Formula & Case & Functional & Remark & Result \\
\hline
(101) surface of α-cristobalite SiO2 at a coverage of 4.9 NH2 nm⁻² & methoxo(methyl)bis(methylcyclopentadienyl)hafnium adsorbed, supercell area 1.63 nm², p_gas = 10 Pa & transition-state theory on ωB97M-V//r2SCAN+rVV10 & not checked against measurements; the slab has a lower form; the surface is metastable, as it has a lower form & log₁₀ of the equilibrium fractional surface coverage of the undissociated molecule at 250 °C, reactions excluded -5.5 \\
clean TiN (100) facet & Mo(CO)6 adsorbed on a full inhibitor layer of acetic acid (bound by AcOH → C2H3O2* + ½ H2; 5.6 per nm²), supercell area 1.78 nm², p_gas = 10 Pa & transition-state theory on optB88-vdW//r2SCAN+rVV10 & not checked against measurements; with estimated vibrations & log₁₀ of the equilibrium fractional surface coverage of the undissociated molecule at 250 °C, reactions excluded -7.4 \\
clean W(110) & Si2Cl6 adsorbed on a full inhibitor layer of butanethiol (bound by BuSH → C4H9S* + ½ H2; 6.1 per nm²), less one molecule per cell,, supercell area 1.48 nm², p_gas = 10 Pa & transition-state theory on optB88-vdW//r2SCAN+rVV10 & not checked against measurements; the reference layer relaxed to a lower form; with estimated vibrations & log₁₀ of the equilibrium fractional surface coverage of the undissociated molecule at 400 °C, reactions excluded -8.3 \\
clean Cu(111) & tetraisopropoxohafnium adsorbed on a full inhibitor layer of acetic acid (bound by AcOH → C2H3O2* + ½ H2; 6.7 per nm²), less one molecule per cell,, supercell area 1.48 nm², p_gas = 10 Pa & transition-state theory on optB88-vdW//r2SCAN+rVV10 & not checked against measurements; with estimated vibrations & log₁₀ of the equilibrium fractional surface coverage of the undissociated molecule at 250 °C, reactions excluded -6.0 \\